r2SCAN predicts that IrNiSi₂ (space group Pmm2) has a plasma frequency of 4.80 eV, a Fermi velocity v_F (rms) of 6.09 ×10⁵ m/s, a figure of merit ρ_0λ of 14.9 ×10⁻¹⁶ Ω m², an ω_p,min of 3.85 eV, a plasma frequency along the direction where it is highest of 5.48 eV and a ρλ along the most favorable axis of 12.1 ×10⁻¹⁶ Ω m².
r2SCAN predicts that IrRu₂ (space group Cmcm) has a plasma frequency of 7.86 eV, a Fermi velocity v_F (rms) of 6.45 ×10⁵ m/s, a figure of merit ρ_0λ of 5.41 ×10⁻¹⁶ Ω m², an ω_p,min of 6.80 eV, a plasma frequency along the direction where it is highest of 8.57 eV and a ρλ along the most favorable axis of 4.44 ×10⁻¹⁶ Ω m².